First-principles data

| crystal | space group | system | functional | remark | result |
|---|---|---|---|---|---|
| MgHg3SeTe3 | #160 | (11-20)-oriented surface, 9.1 Å film | HISS | - | EA 4.02 eV |
| Ta2Nb2Mn | #139 | substitutional Sc impurity at the Ta site, 1 in 10 | r2SCAN+SOC | doubtful: it includes the strain energy of another functional's geometry | substitution energy 0.83 eV |